Calculated properties

| Formula | Symmetry | System | Method | Remark | Result |
|---|---|---|---|---|---|
| a bilayer of boron phosphide on WSSe (Se-W-S from the bottom) midway between AbA Bc and AbA Ca stacking | - | sites lettered from the bottom, anions in capitals, strained to a common lattice | HSE06-D3(BJ) on r2SCAN+rVV10 geometries | not checked against measurements | electrostatic potential step Δφ across the slab (vacuum above minus below) -639.7 mV |
| the reaction CHCHCCHCHCHCCH* + O* → CHCHCCHCHCHCC* + OH* on Rh(100) | - | - | optB88-vdW//rev-vdW-DF2 | the same calculation in rev-vdW-DF2 missed its lab check | E_TS − E_IS, with the reactants adsorbed separately as the initial state 1.29 eV |
| diamond(111):H at full coverage (one H per topmost C atom) | - | ordered monolayer of the alkene C14H28 (C-H* + R-CH=CH2 → C-CH2CH2R*, R = dodecyl), grafting density 5.21 molecules/nm², 2 per simulation cell | optB88-vdW on rev-vdW-DF2 geometries | not checked against measurements | grafting energy per molecule from the vapour onto the ungrafted surface (favourable when negative) -1.71 eV |
| an O vacancy holding one H in amorphous In-Sn-Zn oxide (In:Sn:Zn = 3:1:2) | - | mean over sites | HSE06 (relaxed in HSE06) | a learned potential made the glass; not checked against measurements; only 6 of 12 sites gave a value; in r2SCAN it would probably ionise first at some sites | ΔE‡ of the lowest-barrier H hop among metals, defect charge +1 1.27 eV |
| non-crystalline In–Ga–Zn oxide with [In]:[Ga]:[Zn] = 5:1:3 | - | O atom (bonded to 4 In; 2.89 Å from the defect) at an O vacancy holding one H (charge -1; as H on metal; the missing O was bonded to 2 In and 2 Zn; nearest metals Zn at 1.7 Å, Zn at 2.0 Å, In at 2.3 Å, In at 2.4 Å and Ga at 3.5 Å) | r²SCAN | such values missed their lab check; a learned potential made the glass; it may ionize in a larger cell; metals trap two of the electrons, and in HSE06 such forms are almost never as stable as charge +1 | nuclear quadrupole coupling constant C_Q of ¹⁷O -3.11 MHz; electric-field-gradient (EFG) asymmetry η 0.65 |
| pristine Nb(110) | - | ordered monolayer of the carboxylic acid C11H5F17O2 (R-COOH → RCOO* + ½ H2, R = 1H,1H,2H,2H-perfluorodecyl), grafting density 3.26 molecules/nm², 1 per simulation cell | BEEF-vdW on rev-vdW-DF2 geometries | not checked against measurements; a carboxylate has bent over, and binds through its carbon too | grafting energy per molecule from the vapour onto the ungrafted surface (favourable when negative) -3.70 eV |
| non-crystalline In–Ga–Zn oxide with [In]:[Ga]:[Zn] = 1:2:1 | - | O atom (bonded to 3 In and 1 Zn; 3.99 Å from the defect) at interstitial H (charge +1; as a hydroxyl; nearest metals Ga at 2.3 Å, Ga at 2.6 Å, In at 2.7 Å, Ga at 2.8 Å and In at 3.0 Å) | r²SCAN | such values missed their lab check; a learned potential made the glass | nuclear quadrupole coupling constant C_Q of ¹⁷O 2.98 MHz; electric-field-gradient (EFG) asymmetry η 0.57 |
| Ni/GaAs(110) (single adatom, bare surface) | - | - | HSE06+D3(BJ)//r2SCAN+rVV10 | the same calculation in r2SCAN+rVV10 missed its lab check on metal adatoms; the adatom is metastable, as it's lower once it enters or rearranges the surface | adatom adsorption energy, E_ads = E(slab+atom) − E(slab) − E(atom) -1.856 eV |
| Al in place of Si at the MoSi₂(110) (tetragonal) / TiN(111) (N-terminated) coincidence interface | - | area per solute 0.71 nm², supercell with 4:9 surface cells, rotation angle 0.1°, in-plane strains in TiN of 0.9% and 0.6% | GGA-PBEsol | not checked against measurements; an idealized interface, with no sites tried inside the TiN | energy of the solute at its most stable segregation site minus that on a substitutional site in bulk MoSi₂ -0.69 eV |
| hydrogen interstitial close to the amorphous HfO₂/amorphous In₂O₃ interface | - | within amorphous HfO₂, 3.4 Å off interface 1, attached to 1 O in charge state q = +1, to 2 Hf in charge state q = -1 | HSE | one site in one model | total spin moment in charge state 0 1 μB; shortest bond length of the H atom, to Hf, charge state 0 2.231 Å; IAO partial charge on H (charge state 0) 0.03 e; largest Hirshfeld atomic magnetic moment, on H, in charge state 0 0.51 μB |
| OH-terminated SiO₂(101) (α-cristobalite, single silanols, 4.9 OH nm⁻²) | - | etch step (*O)SiF2(CH3) + HF(g) + H2O(g) → *OH + H2O(g) + SiF3(CH3)(g) (HF breaking the last Si-O back bond, with H2O as the proton's relay), 1.63 nm² slab model | HSE06-D3(BJ)//r2SCAN+rVV10 with a CCSD(T) cluster correction | r2SCAN+rVV10 missed its lab check on barriers | activation energy E_a with respect to the adsorbed reactant state 1.01 eV; barrier height relative to the separated reactants -0.23 eV; reverse activation energy relative to the adsorbed products 0.70 eV; overall reaction barrier, taken as the greatest climb from any state to a later one on the energy profile including desorption 1.30 eV |
| monoclinic Ga₂O₃ | - | complex formed by a beryllium-for-gallium substitution and a beryllium-for-gallium substitution (BeGa–BeGa), -1 charge state, S = 1/2, on a 4-fold coordinated Ga site (mean Ga–O distance 1.84 Å) and a 4-fold one (mean Ga–O distance 1.84 Å), near-Cs symmetry | DD-PBE0 on HSE06 geometries | - | combined contribution of all beryllium atoms to the net spin magnetisation -0.02 electrons; combined contribution of all gallium atoms to the net spin magnetisation -0.01 electrons; combined contribution of all oxygen atoms to the net spin magnetisation 1.03 electrons |
| GaN | - | complex formed by a nitrogen-site vacancy and an oxygen-for-nitrogen substitution (VN–ON), charge +1, spin 1/2, about Cs symmetry, nucleus: O with 4 Ga at 1.97 to 2.10 Å, part of the defect, 2.1 Å from the atom with the most spin | r2SCAN on HSE06 geometries | in a test radical the isotropic part was over 25% off the all-electron value | isotropic hyperfine parameter a for ¹⁷O -105 MHz; axial component of the ¹⁷O hyperfine tensor, (A∥ − A_iso)/2 -8.69 MHz |
| clean α-Al₂O₃(0001) | - | top Al atom (originally bonded to 3 O) carrying 3 Cl and 1 DME (the surface has 3 H on its O atoms; DME = 1,2-dimethoxyethane), A = 1.37 nm² per surface cell | r2SCAN+rVV10 | a state may be metastable | net Bader charge on the Al atom 2.52 e; Σq_Bader over the ligands -2.53 e; displacement of the Al atom away from the surface 2.07 Å; shortest Al–surface bond length 1.76 Å; remaining surface coordination of the Al atom, ligands excluded 1 |
| Mg diffusion along the Σ3 (112)[1-10] symmetric tilt grain boundary in fcc Cu | - | - | r²SCAN | this method missed its lab check | segregation energy relative to the most stable site in bulk Cu (negative = favourable) -0.33 eV |
| Si₃Ge (P-4m2) doped with 1.9×10²⁰ cm⁻³ phosphorus (0.521% of the Si sites) | - | ordered alloy, supercell with periodic neutral dopants, site neighbouring 4 Si, lattice constants from r2SCAN for the undoped host, -42m site, no spin-orbit | LAK on r2SCAN geometries | not checked against measurements; another form is close in energy, and other methods may prefer it; the sampled k-points may miss some valleys | Fermi level position above the CBM 0.198 eV |
| gas-phase ligand exchange WH2Cp2 + SiH2I2 → WHCp2I + SiH3I | - | - | PBE0-D3(BJ)//ωB97X-D3(BJ) | not checked against measurements; part of the path wasn't followed, so the barrier may be higher | activation enthalpy at 298 K relative to the separated reactants on the singlet surface 95.0 kJ mol⁻¹ |
| monoclinic ZrO₂(1̄11), initially bare, with O replaced by 2 F at 10.5 per nm² | - | recoil ejection of ZrF from the surface, Zr at z_top − 4.33 Å (z_top = highest atom), ZrF kicked as one unit along the outward normal with its shared ligands, bonded to the surface via 3 Zr-O, 4 Zr-F and 1 F-Zr, A = 1.33 nm², T = 0 K | r²SCAN | not checked against measurements | neutral ZrF removal energy at frozen geometry 21.41 eV |
| polar orthorhombic HfO₂ | Pca2₁, orthorhombic | complex formed by hydrogen at an interstitial site and a strontium-for-hafnium substitution (Hᵢ–Sr_Hf), charge -1, C1 symmetry, local vibrational mode: the highest of 3, mainly a stretch of O-H | r²SCAN | the structure may be metastable in r2SCAN | harmonic frequency shift on replacing the defect's hydrogen with deuterium -977.1 cm⁻¹; ratio of harmonic wavenumbers before and after replacing the H atom in the defect with deuterium 1.375; harmonic wavenumber shift Δν for ¹⁸O-for-¹⁶O substitution at one oxygen atom 0.97 Å from the defect's hydrogen -11.4 cm⁻¹ |
| abstraction GeH₄(g) + CF₃(g) → GeH₃(g) + CHF₃(g) | - | - | ωB97X-D3(BJ) | - | entropy of activation at 298 K and 1 bar (doublet pathway, from separated reactants) -116.1 J/(mol K); zero-point energy correction to the activation enthalpy from separated reactants (doublet pathway) -4.7 kJ mol⁻¹ |
| AlN | - | complex formed by a magnesium-for-aluminum substitution and a magnesium-for-aluminum substitution (MgAl–MgAl), charge 0, spin 1, about Cs symmetry, nucleus: N with 3 Al at 1.91 Å and 1 Mg at 2.29 Å, 3.2 Å from the atom with the most spin | HSE | - | ¹⁴N A-tensor eigenvalue of smallest magnitude -6.83 MHz; intermediate-magnitude principal value of the ¹⁴N hyperfine tensor -7.39 MHz; largest-magnitude principal value of the ¹⁴N hyperfine tensor 39.5 MHz; core spin-polarisation contribution to the ¹⁴N Fermi contact term -15.6 MHz |
| bare CuO(111) surface | - | reaction CuCl2* + NH3(g) → CuCl2(NH3)* at a top Cu atom (originally bonded to 3 O), A = 1.39 nm² per surface cell | RPBE//r2SCAN+rVV10 | not checked against measurements; a state may be metastable; its electronic state is in doubt; r2SCAN+rVV10 distorts this crystal's cell | reaction energy ΔE for taking up the ligand -0.45 eV |
| Ar segregant at the Σ3 (111)[11̄0] STGB in bcc Mo | - | one solute per 0.69 nm² of GB, occupying the most loosely packed Mo site | r²SCAN | this method missed its lab check | segregation energy relative to a substitutional site in bulk Mo (negative = favorable segregation) -1.76 eV |
| interstitial H in amorphous In-Y oxide (In:Y = 5:1) | - | charge -1, with H bonded to In at 1.90 Å, In at 2.20 Å, and 2.51 Å from the nearest O | r²SCAN | a learned potential made the glass; this method's wavenumbers just missed their lab check | highest harmonic wavenumber of H 1292 cm⁻¹; net Bader charge of H -0.50 e |